{"compound": "CdPbSe₂", "space_group": "P3m1", "method": "TM", "harmonic average of the effective mass of holes over crystal directions [m0]": 0.988}
{"compound": "N₃Cl", "space_group": "Cmc2₁", "system": "at 4 GPa", "method": "rev-vdW-DF2", "harmonic average of the effective mass of holes over crystal directions [m0]": 4.963}
{"compound": "Hg₂CdMg₂Te₅", "space_group": "C222₁", "method": "MGGAC", "harmonic average of the effective mass of holes over crystal directions [m0]": 0.349}
{"compound": "C₄H₁₂F₄O₂Se₂Sn₂", "space_group": "P1̄", "method": "HSE06+D3", "remark": "doubtful: the cell may not be fully relaxed", "harmonic average of the effective mass of holes over crystal directions [m0]": 2.313}
{"compound": "SeO", "space_group": "Ama2", "method": "r²SCAN+D3(BJ)", "harmonic average of the effective mass of holes over crystal directions [m0]": 0.630}
{"compound": "Cu₃KRb₂P₂", "space_group": "R3̄m", "method": "r²SCAN+D3(BJ)", "harmonic average of the effective mass of holes over crystal directions [m0]": 1.177}
{"compound": "WAl₂O₆", "space_group": "P3̄1m", "method": "DFT-r2SCAN", "harmonic average of the effective mass of holes over crystal directions [m0]": 0.823}
{"compound": "C₅H₅Cl₃Zr", "space_group": "P2₁/m", "system": "at 1.5 GPa", "method": "r²SCAN+D3(BJ)", "harmonic average of the effective mass of holes over crystal directions [m0]": 2.550}
{"compound": "BeSe", "space_group": "P63/mmc", "method": "DFT (LDA)", "harmonic average of the effective mass of holes over crystal directions [m0]": 0.392}
{"compound": "SnO", "space_group": "Cmce", "method": "r²SCAN+D3(BJ)", "harmonic average of the effective mass of holes over crystal directions [m0]": 0.743}
{"compound": "C₆H₈Al₂O₄", "space_group": "P1̄", "method": "rVV10", "remark": "doubtful", "harmonic average of the effective mass of holes over crystal directions [m0]": 1.244}
{"compound": "Ba3As2P", "space_group": "P-62m", "method": "rMS-RPBEl", "harmonic average of the effective mass of holes over crystal directions [m0]": 0.836}